r2SCAN run on trigonal Zr4Sb2AsP (P-3m1) finished: colour CIELAB (L*) = 73, colour CIELAB (a*) = 1, colour CIELAB (b*) = -2, colour CIELAB (C*) = 3
r2SCAN+rVV10 run on monoclinic Tl2BaThI8 (P2/m) finished: electrons per atom (filled shells, Tl 6s) = 2.0, band centre from the valence band top (filled shells, Tl 6s) = -3.90 eV, electrons per atom (filled shells, Tl 6p) = 1.0, electrons per atom (filled shells, Ba 5p) = 6.0, band centre from the valence band top (filled shells, Ba 5p) = -12.77 eV, electrons per atom (filled shells, Th 6d) = 2.3
r2SCAN run on cubic MnZn6 (Fm-3m) finished: nearest neighbours (Mn–Zn) = 2.65 Å
r2SCAN run on rhombohedral Sc8Ge3PTe4 (R-3m) finished: states at the Fermi level = 0.21 per eV per atom
r2SCAN run on orthorhombic CaAgGe (Imm2) finished: interband ε2 (0.5 eV) = 18, interband ε2 (0.75 eV) = 11, interband ε2 (1 eV) = 6.5, interband ε2 (1.25 eV) = 7.8, interband ε2 (1.5 eV) = 9.6, interband ε2 (2 eV) = 19
r2SCAN + SOC run on trigonal NaLaHgF6 (P3) finished: valence spin splitting = 0.00 meV, conduction spin splitting = 0.00 meV
r2SCAN run on monoclinic Y2Ga2Al (C2/m) finished: states at the Fermi level per eV per atom of its element (Y 4d) = 0.76, states at the Fermi level per eV per atom of its element (Ga 4s) = 0.035, states at the Fermi level per eV per atom of its element (Ga 4p) = 0.22, states at the Fermi level per eV per atom of its element (Al 3p) = 0.20
r2SCAN+rVV10 run on rhombohedral La8P3Se4F (R-3m) finished: energy of formation = -2.19 eV per atom
r2SCAN+rVV10 run on monoclinic Cs3Bi2 (C2/c) finished: electrons per atom (filled shells, Cs 5p) = 6.0, band centre from the Fermi level (filled shells, Cs 5p) = -9.90 eV, electrons per atom (filled shells, Bi 6s) = 1.8, band centre from the Fermi level (filled shells, Bi 6s) = -10.10 eV, electrons per atom (filled shells, Bi 6p) = 4.1, band centre from the Fermi level (filled shells, Bi 6p) = -1.34 eV
r2SCAN run on cubic ScMnZn4 (F-43m) finished: mean Bader basin volume (Sc) = 11.7 Å³, mean Bader basin volume (Mn) = 16.1 Å³, mean Bader basin volume (Zn) = 16.1 Å³
r2SCAN run on monoclinic La2Mo3O12 (C2/c) finished: elastic constant (C44) = 29.7 GPa, elastic constant (C55) = 24.9 GPa, elastic constant (C66) = 29.2 GPa, elastic constant (C15) = 7.2 GPa, elastic constant (C25) = 0.8 GPa, elastic constant (C35) = -10.8 GPa
r2SCAN run on tetragonal YPdIn6 (P4/mmm) finished: interband ε2 (3 eV) = 14, interband ε2 (5 eV) = 4.4